formula; space group; system; method; remark; result
TaSTe; R3m; -; r2SCAN+D3(BJ); -; mean atomic volume 23 A^3/atom
ScYO3; Pm-3m; -; GW (G0W0 from LDA); -; theoretical smallest valence-to-conduction band gap at the same k-point 3.993 eV
Ti2ScYO6; P2_1/c; -; PBE; -; net spin moment 0.2 μB per atom
SiGe3; P-4m2; -; HSE06; -; theoretical Eg 0.8 eV
Sc2Ge2S5; P-3m1; -; HSE06; -; theoretical Eg 1.4 eV
Mg4Sb2O; I4/mmm; -; SevenNet-l3i5 (machine-learned potential); -; lowest zone-center optical phonon frequency (negative if imaginary) 75.29 cm-1
ZnGeN2; P3m1; +2.4% (10-10) biaxial strain, out-of-plane dimension fixed; PET-OMAD-S+D3(BJ) (machine-learned potential); -; "strain energy per atom 14.95 meV per atom; half-trace of the in-plane stress tensor (compression negative) 8.283 GPa"
Ru2LaNaO6; Imm2; -; PBEsol; doubtful; enthalpy of formation -1.8 eV/atom